Computed values

Within HSE03, a (101) slab of Fe5Pt4Pd in P4/mmm (10.6 Å film) is found to have a calculated band gap of 0.00 eV.

CaAgAuGeS4 in C2 was studied in r²SCAN, where its calculated band gap equals 1.02 eV.

Within rVV10, Bi3Sb3S2Te7 in P1 is found to have a volume of 33.2 Å³ per atom.

Within PBEsol, HfAu2In in Fm-3m is found to have a density of states within about 0.4 eV of the Fermi level of 0.314 states/eV per atom.